Computed values

crystal, symmetry, functional, result
orthorhombic (NH4)2PO3F, Pna21, r2SCAN+rVV10, distance between the nearest nitrogen and hydrogen atoms 1.02 Å; distance between the nearest phosphorus and oxygen atoms 1.50 Å; distance between the nearest phosphorus and fluorine atoms 1.61 Å
Ti6GaSb, Amm2, r2SCAN, number of 3d electrons per titanium atom in filled states 3.0; occupied Ti 3d band center relative to the Fermi level -1.17 eV; number of 4s electrons per gallium atom in filled states 1.2; occupied Ga 4s band center relative to the Fermi level -6.77 eV; number of 4p electrons per gallium atom in filled states 2.8; occupied Ga 4p band center relative to the Fermi level -2.31 eV
monoclinic Sc6GeAs2S3, C2/m, r2SCAN, PDOS(EF) of scandium 3d orbitals per eV per atom of Sc 0.48; PDOS(EF) of germanium 4s orbitals per eV per atom of Ge 0.002; PDOS(EF) of germanium 4p orbitals per eV per atom of Ge 0.11; PDOS(EF) of arsenic 4s orbitals per eV per atom of As 0.002; PDOS(EF) of arsenic 4p orbitals per eV per atom of As 0.069; PDOS(EF) of sulfur 3p orbitals per eV per atom of S 0.050
KSrBiHfO6, F-43m, r2SCAN, average electron effective mass 0.38 mₑ
triclinic C15H11N3O6, P-1, r2SCAN+rVV10, ΔE(VB1–VB2) 0.09 eV
monoclinic Ag-Zn compound Ag5Zn2, C2/c, r2SCAN, imaginary dielectric function ε2 (interband only) at 3 eV 3.4; imaginary dielectric function ε2 (interband only) at 5 eV 3.9
triclinic magnesium chromium fluoride (MgCr2F12), P-1, r2SCAN+U+rVV10, width of the fully spin-polarized energy window below the VBM 1.48 eV; opposite-spin CBM relative to the overall CBM 0.88 eV
Y2ThUAs4, P2/m, r2SCAN+rVV10, theoretical electronic band gap 0.0 eV